DFT results

formula; case; theory; remark; result
bare surface of amorphous InGaZnO4; "band of the symmetric C-H stretch of CH3 bonded to Al (the lower in wavenumber of 2 such; one mode per cell) at the reacting site before the step AlMe2* → AlMe* + Me* (earlier: AlMe3 monomer dissociates at its bond to Me), in-plane cell area of 1.2 nm²"; rev-vdW-DF2; "not checked against measurements; one small patch, and a learned potential made the glass"; out-of-plane IR intensity per cell 3.7 km/mol
amorphous Si3N4 functionalized with NH2 (4.3/nm²) and NH (4.3/nm²); etch step (*N)2(*NH)SiF + HF(g) + HF(g) → (*N)(*NH)SiF2 + *NH + HF(g) (HF breaking the Si-N back bond (to *N), with a second HF as the proton's relay), reacting Si: initial d(Si-F) = 1.61 Å, d(Si-N) = 1.70, 1.78, 1.82 Å, 1.78 Å bond broken, 1.16 nm² supercell; r²SCAN+rVV10; "this method missed its lab check on barriers; a higher saddle may lie on the way; a proton is already shared or passed in the adsorbed state; its edge-sharing tetrahedra may be unusually reactive; one patch of a glass that a learned potential made; one site of one small amorphous model; the surface is metastable, as it has a lower form"; activation energy from the adsorbed state 1.59 eV
diamond-cubic germanium; interstitial titanium atom, at the measured lattice, charge +1, spin 3/2, about Td symmetry, nucleus: Ge with 4 Ge at 2.43 to 2.52 Å and 1 Ti at 2.57 Å, 2.57 Å from the atom with the most spin, mean of 4 alike; DFT-HSE06; the isotropic part lacks core polarization; "germanium-73 hyperfine tensor eigenvalue closest to zero 4.27 MHz; intermediate-magnitude principal value of the ⁷³Ge hyperfine tensor 5.04 MHz; principal component of A(⁷³Ge) with the largest absolute value 5.04 MHz"
a free-standing (001) film of 6 cation layers cut from polar orthorhombic (Pca21) ZrO2; polar axis c, 1×2 cell, with 2 × (OH⁻ added on the positive face and H⁺ added on the negative face), doped with 1 Ce for Zr per 53 Å² cell, dopants in the outermost cation layer at the polarization's positive face; PBEsol on r²SCAN+rVV10 geometries; the same calculation in r2SCAN+rVV10 missed its lab check; Ce dopant segregation energy referenced to the mid-film position, negative for favorable segregation -0.454 eV per Ce
gaseous P(NEt2)2(OH); name: bis(diethylamino)(hydroxy)phosphine; ωB97M-V//ωB97X-D3(BJ); -; change in cation energy upon geometry optimization from the neutral structure -0.32 eV
bixbyite lanthanum(III) oxide; bromine on the oxygen site, dopant-favourable growth limit, (Δμ_Br, Δμ_O) = (-3.84, -6.12) eV with respect to the elements; r²SCAN with HSE06 band edges; "not converged with the cell's size; not checked against measurements"; "defect formation energy of the +1 charge state for E_F at the valence band edge -1.80 eV; ΔH_f (E_F = E_VBM + E_g/2) 0.66 eV"
shorted BaTiO3-based FeCAP (P4mm phase, (001) orientation) with Pt(001) electrodes; 17 cation planes thick, ending in TiO2, fcc Pt strained to fit the film, abrupt single-domain model, with Sn in place of all the outermost cations at its top interface, polarized toward the top interface, reached by spontaneous reversal from the opposite polarity; PBEsol on r²SCAN+rVV10 geometries; "not checked against measurements; carriers spilled into the film in r2SCAN+rVV10, so barriers and fields reflect a pinned band edge, not the interface in the reference capacitor"; shift of the top interface's electron barrier from the stoichiometric interface's (with the stoichiometric capacitor polarized the opposite way) 1.07 eV
W(110)-(2×1) with 0.5 ML of O in threefold hollow sites; "N atom (in C2H6N; bonded to 2 C, and to 2 W of the surface) of the adsorbed product of the step Ti(NMe2)4 → Ti(NMe2)3* + NMe2*, surface coverage 0.88 nm⁻²"; r²SCAN ΔSCF on r²SCAN+rVV10 geometries; "not checked against measurements; the product may have lower forms"; "N 1s binding energy shift with respect to N bound to 2 C and one Ti in gas-phase TDMAT (work function of the adsorbate-free surface added) 0.70 eV; initial-state part of the N 1s shift (relative to N bonded to 2 C and Ti in gaseous Ti(NMe2)4, after adding the adsorbate-free surface's work function) 2.79 eV; final-state (screening) part of the N 1s shift (relative to N bonded to 2 C and Ti in gaseous Ti(NMe2)4, after adding the adsorbate-free surface's work function) -2.09 eV"
the reaction Ir(hfac)(CO)2* + O* → Ir(hfac)(CO)* + CO2* on Ir(111) precovered with 5.0 O per nm²; 1.61 nm² cell, hfac: hexafluoroacetylacetonate; rev-vdW-DF2; "the barrier may be far too high, as the path may not begin at the reactant's lowest pose; the barrier may be too low, as DFT didn't follow the whole path; DFT didn't follow the whole path"; "Ir–C distance in the transition state, breaking bond 2.69 Å; r(C···O) of the newly forming bond in the transition structure 1.90 Å; abs(ν_imag) at the TS, rigid slab 406 cm-1; net charge on the adsorbate at the saddle point (Bader partitioning) -0.75 e; E_ZPE(TS) − E_ZPE(IS) -0.03 eV"
substrate-free Hf0.5Zr0.5O2 film 6 cation layers thick, cut parallel to the (101) plane of the tetragonal P42/nmc crystal; indexed on a 3.6 × 3.6 × 5.2 Å cell, Hf and Zr in alternate planes, 1×2 cell, bare, doped with 2 Y for Hf and 1 O vacancy per 90 Å² cell, dopants in the middle layers; LDA on r²SCAN+rVV10 geometries; "not checked against measurements; its sign can depend on which middle layer the dopants took"; vacuum-level offset relative to its undoped value (high-E_vac face minus low-E_vac face, labelled prior to doping) 0.05 eV
zincblende Si0.5Ge0.5; vanadium on the silicon site, ordered alloy, charge -1, total spin 1, pseudo-Td; DFT-HSE06; -; "sum of Ge atomic spin populations -0.24 electrons; sum of Si atomic spin populations -0.06 electrons; sum of V atomic spin populations 2.31 electrons"
structurally rearranged fluorine-bearing amorphous SiO2 that has adsorbed 4.1 HF molecules per square nanometer; removal of one surface atom as H2O(g), surface area of 1.45 nm² per cell; r²SCAN+rVV10; "not checked against measurements; a rebuilt layer, which a real surface needn't reach; an upper bound; one patch of a glass that a learned potential made"; energy cost of removal at the easiest site found, with any ligands abstracted from the surface 0.82 eV